Simulation summary

When the (100) surface of CaCoNiAs2 [I-4m2] (6.0 Å film) is calculated with GGA-PBEsol, the magnetic moment per atom is 0.00 μ_B/atom. When an atomically thin sheet of rhombohedral MnTiI6 [#146] (1 layer) is calculated with LDA, the magnetic moment per atom is 0.62 μ_B/atom. We ran rev-vdW-DF2 on a sheet of Cr2MoS6 [C2/m] (2 layers) and found that its magnetic moment per atom is 0.24 μ_B/atom. We ran LDA on the (11-20) facet of α-MnTe (4.2 Å film) (remark: not the ground state) and found that its magnetic moment per atom is 2.20 μ_B/atom. We ran GGA-PBEsol on the (001) facet of tetragonal CoTa2O6 [#136] (9.0 Å film) and found that its magnetic moment per atom is 0.33 μ_B/atom. When the (110) facet of tetragonal Fe2CoNi [#123] (8.1 Å film) is calculated with GGA-PBE, the magnetic moment per atom is 2.05 μ_B/atom. We ran PBE+U on the (10-10) facet of rhombohedral CoF3 [#167] (4.4 Å film) (remark: not the ground state) and found that its magnetic moment per atom is 1.00 μ_B/atom. When hexagonal MnBi [#194] is calculated with LDA, the magnetic moment per atom is 1.63 μ_B/atom. As measured, it has a saturation moment per atom of 1.92 μB (NiAs type, low-temperature phase). When the (110) facet of monoclinic MnCoSb4 [#10] (5.7 Å film) is calculated with GGA-PBEsol, the magnetic moment per atom is 0.12 μ_B/atom. When a (111)-oriented film of NiSi2 (about 12 Å thick, with V for the outermost Si) is calculated with revPBE, the magnetic moment per atom is 0.25 μ_B/atom. We ran GGA-PBEsol on orthorhombic TiTaO4 [#65] and found that its magnetic moment per atom is 0.10 μ_B/atom. When cubic NiO [#225] is calculated with LDA, the magnetic moment per atom is 0.00 μ_B/atom. We ran GGA-PBEsol on tetragonal Mn2FeCo5 [#139] and found that its magnetic moment per atom is 2.12 μ_B/atom. We ran GGA-PBEsol on B20-type MnGe and found that its magnetic moment per atom is 0.91 μ_B/atom. When MnGe (P213) is measured, the saturation moment per atom is 0.95 μB (B20, in a saturating field, 5 K, approximate; field-induced technical saturation above about 13 T, helimagnet, magnetization curves). When the (001) facet of β-FeB (7.9 Å film) is calculated with GGA-PBE, the magnetic moment per atom is 0.83 μ_B/atom. We ran GGA-PBEsol on the (11-20) surface of NiAs-type CrSb [P63/mmc] (8.0 Å film) and found that its magnetic moment per atom is 1.51 μ_B/atom. We ran GGA-PBE on monoclinic Mn2VPO7 [#8] and found that its magnetic moment per atom is 0.91 μ_B/atom. We ran GGA-PBE on monoclinic HfVSe4 [#10] and found that its magnetic moment per atom is 0.19 μ_B/atom. When Co3Pd [Imm2] is calculated with r²SCAN, the magnetic moment per atom is 1.45 μ_B/atom. When the (001) surface of MoFe2B4 [Immm] (18.8 Å film) is calculated with GGA-PBEsol, the magnetic moment per atom is 0.28 μ_B/atom. We ran GGA-PBE on a (101)-oriented film of CaCo2As2 (about 11 Å thick (on the ordered crystal's own axes), with P for the outermost As) and found that its magnetic moment per atom is 0.11 μ_B/atom. When the (11-20) facet of hexagonal CrSi [#194] (4.2 Å film) is calculated with GGA-PBE, the magnetic moment per atom is 1.05 μ_B/atom. When the (001) facet of orthorhombic VO2 [#62] (16.8 Å film) is calculated with GGA-PBEsol, the magnetic moment per atom is 0.33 μ_B/atom. When the (100) surface of Fe3Co2Pd [Cmmm] (4.0 Å film) is calculated with GGA-PBE, the magnetic moment per atom is 2.20 μ_B/atom.